Simulation summary

* orthorhombic Sb₂O₃ (Pmmn, no. 59): optB88-vdW energy relative to the Pccn structure 161.1 meV/atom